[ωB97M-V/SMD//B3LYP-D4 with 12 explicit outer waters] aqueous [FeCl(H2O)5]⁺ ion, OC-6 geometry, quintet: total IAO charge of the explicit outer hydration shell = 0.32 e